Ru thermal ALD on Ru(10-15) with Ru(dmpd)2 as precursor and O3 as co-reactant, doses: 10 Pa for 2 s then 100 Pa for 10 s, with 5 s purges, dmpd: 2,4-dimethylpentadienyl | a mean-field microkinetic model on rev-vdW-DF2 (worse than guessing on published processes) (remark: this model missed its lab check; every site acts as a step edge in the model; the precursor already loosens a ligand as it lands; the model has no sink for the precursor's carbon, so any that stays limits growth; saturation is unsure, as dense layers rebuild the surface; no growth of Ru, with solid RuO2 favoured; that may be false, as this functional puts deposition too far uphill) | net Ru atom uptake per ALD cycle at 100 °C 0.00 atoms/nm²